A defect pair of Si replacing Ga and the P vacancy (Si_Ga–V_P) in cubic gallium(III) phosphide (charge +1, spin 1/2, about Cs symmetry, nucleus: P with 1 Si at 2.29 Å and 3 Ga at 2.39 Å, 2.29 Å from the atom with the most spin, mean of 2 alike) was studied in r²SCAN on HSE06 geometries (remark: this charge is never the stable one; the isotropic part lacks core polarization), where its isotropic ³¹P hyperfine coupling a equals 76.1 MHz and its axial ³¹P hyperfine coupling b (A∥ = a + 2b) equals 14.9 MHz.